Computed values

Compound  Symmetry  Case  Theory  Remark  Result
ordered TiCoCuGa₀.₅Al₀.₅  P4̄m2  neutral Ga antisite on the Cu site, calculated in a cell of 32 atoms  BEEF-vdW  -  density of states within about 0.4 eV of the Fermi level 0.723 states/eV per atom
Y₂Ta₂C₃(001) slab  C2/m  thickness t = 16.3 Å  HSE06  doubtful: it includes the strain energy of another functional's geometry  surface energy 1.9 J/m²
TiSn3S8  P3m1  Sb substituting for S (site 7 of 8), 1 in 24  rVV10  -  substitution energy 2.0 eV
NaNiO₂ (sodium nickel oxide)  P2₁/c  (010)-oriented surface, thickness t = 4.5 Å  HSE06  doubtful: it includes the strain energy of another functional's geometry  surface energy 1.2 J/m²
Cs₂CuAuCl₆(100) slab  I4/mmm  thickness t = 3.6 Å  MACE-MPA-0 (machine-learned potential)  -  surface energy 0.1 J/m²
K2FeNiCl6  C2  -  HSE06  -  computed band gap 2.2 eV
RuSbAs  P21/c  (010) surface, 12.8 Å film  PBEsol  -  ionization energy 4.9 eV
Cs₂RbNbOF₅(100) slab  I4mm  thickness t = 9.9 Å  r2SCAN  -  work function 1.7 eV